Calculated properties

Crystal & Space group & System & Theory & Remark & Result \\
\hline
CaTiO₃-based perovskite alloy with 1 Sr on the Ca sublattice and 1 Hf on the Ti sublattice per 8 formula units & - & stress-free P1 structure, one SQS configuration, axes of the pseudocubic cell with a ≤ b ≤ c & DFT (LDA) & the same calculation in r2SCAN+rVV10 missed its lab check; the perovskite cell's tilts and polarity may come from its cation order; the cell is polar, so this may be a frozen ferroelectric's response & wavenumber of the soft transverse optical phonon polarised along a 57 cm-1; soft-mode frequency (E ∥ b) 57 cm-1; c-axis soft-mode frequency 105 cm-1; ratio of the soft-mode dielectric strength to the ionic permittivity along a 0.30; soft-mode dielectric strength normalised to the sum over all polar phonons (E ∥ b) 0.18; soft-mode dielectric strength normalised to the sum over all polar phonons (E ∥ c) 0.18 \\
amorphous In-Ga-Zn-O (In:Ga:Zn = 3:2:1) & - & O atom (bonded to 1 In, 2 Ga and 1 Zn; 3.54 Å from the defect) at interstitial H (charge -1; as a hydroxyl; nearest metals Ga at 2.3 Å, Ga at 2.5 Å, In at 2.6 Å, In at 3.1 Å and In at 3.2 Å) & HSE06 on r2SCAN geometries & such values missed their lab check; a learned potential made the glass; metals trap two of the electrons, and in HSE06 such forms are almost never as stable as charge +1; includes a lasting rearrangement of the glass & ¹⁷O NMR quadrupolar coupling parameter C_Q 2.98 MHz \\
clean Mo(110) & - & N atom (in C2H6N; bonded to 2 C, and to 2 Mo of the surface; one of 2 alike) of the adsorbed product of the step Ti(NMe2)3* → Ti(NMe2)2* + NMe2* (earlier: Ti(NMe2)4 dissociates at its bond to NMe2), 0.89 nm⁻² coverage & RPBE ΔSCF on r2SCAN+rVV10 geometries & not checked against measurements; the product may have lower forms & N 1s BE shift vs. N bonded to 2 C and Ti in Ti(NMe2)4(g) (adsorbate-free surface WF added) 0.16 eV \\
amorphous In-Zn oxide (In:Zn = 1:5) & - & Zn atom (bonded to 4 O; 3.51 Å from the defect) at an O vacancy holding one H (charge -1; as H on metal; the missing O was bonded to 1 In and 3 Zn; nearest metals Zn at 1.9 Å, Zn at 2.0 Å, Zn at 2.1 Å, In at 2.6 Å and Zn at 3.1 Å) & LAK on r2SCAN geometries & such values missed their lab check; a learned potential made the glass; metals trap two of the electrons, and in HSE06 such forms are almost never as stable as charge +1 & ⁶⁷Zn NMR quadrupolar coupling parameter C_Q 19.4 MHz \\
bare (110)-oriented NiAl surface & - & ordered monolayer of the amine C12H27N (R-NH2 → RNH2*, R = dodecyl), coverage 3.46 molecules nm⁻², 2 per surface cell & r2SCAN+rVV10 on rev-vdW-DF2 geometries & not checked against measurements & energy of reaction per attached molecule starting from the unfunctionalised substrate and the gas (negative if downhill) -1.82 eV; surface work function prior to functionalisation 4.87 eV \\
S substituting for Si at the (101) twin boundary in C54 TiSi2 & - & 1.24 solute atoms per nm², with a the shortest axis and c the longest & r2SCAN + Landauer transport & this method missed its lab check on pure metals' clean boundaries; the solute hardly binds there; the solute's site lies off the boundary plane; may not be converged & additional specific resistance due to the solute 0.228 fΩ m²; area-specific resistance 1.21 fΩ m²; mean probability of electron backscattering at the interface 43.8 %; Landauer G/A 0.3618 ×10¹⁵ S/m² \\
clean m-ZrO₂(1̄11) & - & O atom (bonded to H and O; donating an H bond to O) of intact adsorbed H2O2, 0.75 nm⁻² coverage & r2SCAN ΔSCF on r2SCAN+rVV10 geometries & not checked against measurements; at best metastable, as a reacted form is lower; less sure, as electrons probably drifted into a level that the hole pulls down & chemical shift ΔEb of the O 1s photoelectron line, referred to O attached to H and a second O in gas-phase H₂O₂ -2.74 eV; final-state screening contribution to the O 1s XPS shift with respect to O bonded to H and O in gas-phase H₂O₂ -2.57 eV \\
near-interfacial H_i defect in an a-La₂O₃/a-SiO₂ stack & - & 1.6 Å into the amorphous La₂O₃ layer from interface #2, charge-+1 geometry bonded to 1 La + 1 O, charge--1 geometry bonded to 3 La, EF at a-La₂O₃ VBM, against the H₂ molecule & DFT-r2SCAN & one site in one model; the H stays a proton, with its electrons on the stack's own atoms; not checked against measurements & formation energy (q = 0) 1.17 eV \\
α-aluminium oxide & - & Ir incorporated on the Al sublattice, charge +2, spin 1, about C1 symmetry, nucleus: O with 3 Al at 1.88 to 2.04 Å and 1 Ir at 1.93 Å, 1.93 Å from the atom with the most spin & r2SCAN on HSE06 geometries & - & ¹⁷O quadrupole coupling constant -4.80 MHz; Voronoi spin population of the atom 0.133 electrons \\
β-Si3N4(10-10) with 4.5 NH2 and 4.5 NH per nm² & - & etch step (*N)3SiF + HF(g) + H2O(g) → (*N)2SiF2 + *NH + H2O(g) (HF breaking the Si-N back bond, with H2O as the proton's relay), 1.32 nm² cell & r2SCAN+rVV10 & - & highest occupied level of the slab relative to the vacuum level before reaction -5.01 eV; lowest unoccupied level of the slab relative to the vacuum level before reaction -0.74 eV; position of the slab's highest occupied electronic level after the step and loss of any gaseous product (vacuum level set to zero) -4.94 eV; vacuum-aligned lowest unoccupied level of the product slab, free of gaseous products -0.75 eV \\
reaction Al(N(CH3)2)Br2* → Al(N(CH3)2)Br* + Br* on Al-terminated D023-ZrAl3(110) & - & - & r2SCAN+rVV10//rev-vdW-DF2 & this method puts whole depositions too far uphill & ΔrE for separately adsorbed species -0.07 eV \\
S diffusion along the (20-21)[1-210] symmetric tilt grain boundary in hcp Ru & - & - & DFT-r2SCAN & this method missed its lab check & ΔE_seg (reference: most stable solute site in bulk Ru, negative = segregation favored) -1.59 eV \\
third transition state in the aqueous cleavage of the Si-Ge bond of Si(GeH₃)₂(OH)-GeH₃ (a cluster model of SiGe) by HF₂⁻ with NH₄⁺ & - & 3 further explicit waters, etchant at 1 mol/L, its parts already together, associative path; at this point: 2 H transfers & B3LYP-D4/C-PCM & - & Si–Ge(leaving group) distance 4.150 angstrom; imag. freq. (abs. value) 1152 cm-1 \\
pentatungsten trisilicide & I4/mcm, No. 140 & W₅Si₃-type crystal, [100] tensile test, cell otherwise free to relax & DFT-PBEsol & not checked against measurements & critical engineering strain εc at peak tensile stress 17.5 % \\
GaF3(01-12) with one added GaF3 unit & - & reaction Ga(PMe3)2* + 3 F* → GaF3(PMe3)2(g) at the added Ga atom (originally bonded to 6 F), 2.01 nm² cell & HSE06-D3(BJ)//r2SCAN+rVV10 & not checked against measurements; a state may be metastable & etch product desorption energy 3.68 eV \\
(011̄2) surface of α-AlF₃ at its hexacoordinate site & - & reaction Al* + 3 F* + 3 CH4(g) → Al vacancy + Al(CH3)3(g) + 3 HF(g) at a top Al atom (originally bonded to 6 F), 1.92 nm² slab cell & ωB97M-V//r2SCAN+rVV10 & r2SCAN+rVV10 missed its lab check on which materials etch & overall reaction energy per removed atom 11.31 eV \\